TiRh2Sn [I4/mmm], neutral Sn vacancy, 32-atom cell | GGA-PBEsol (remark: doubtful: the average over energy may be far from the value at the Fermi level itself, and can even change the other way) | electronic DOS in a window of about ±0.4 eV centered on the Fermi energy: 0.464 states/eV per atom
CuRh2O4 [Fd-3m], Se substituting for O, 1 in 16 | HSE (remark: doubtful: the cell isn't fully relaxed) | electronic DOS in a window of about ±0.4 eV centered on the Fermi energy: 0.012 states/eV per atom | net μ_spin per cell: 4 μ_B | largest atomic spin magnetic moment: 0.714 μ_B
Ru4Co5 [I4/mmm, #139] | GGA-PBEsol | electronic DOS in a window of about ±0.4 eV centered on the Fermi energy: 1.377 states/eV per atom | spin polarization P close to the Fermi level: -2.40 % | largest atomic spin magnetic moment: 0.771 μ_B
WMoSi4C6 [P3m1], Bi substituting for Si (site 1 of 4), 1 in 16 | r²SCAN | electronic DOS in a window of about ±0.4 eV centered on the Fermi energy: 0.318 states/eV per atom
LaAl3Ge2 [P6_3/mmc, #194], Si_{Al} defect (7-fold site), on 1 of 18 sublattice sites | GGA-PBEsol | electronic DOS in a window of about ±0.4 eV centered on the Fermi energy: 0.458 states/eV per atom
Y2Ni4Ge3Si [P-4m2, #115], Ge_{Ni}[0] defect (site 1 of 3), supercell of 30 atoms | HSE | electronic DOS in a window of about ±0.4 eV centered on the Fermi energy: 0.319 states/eV per atom
WAl12 [Im-3, #204], Cu_{Al} defect, on 1 of 48 sublattice sites | HISS | electronic DOS in a window of about ±0.4 eV centered on the Fermi energy: 0.288 states/eV per atom
Ba2InGa3 [Fmmm, #69], Vac_{In}[0] defect, supercell of 24 atoms | LDA | electronic DOS in a window of about ±0.4 eV centered on the Fermi energy: 0.648 states/eV per atom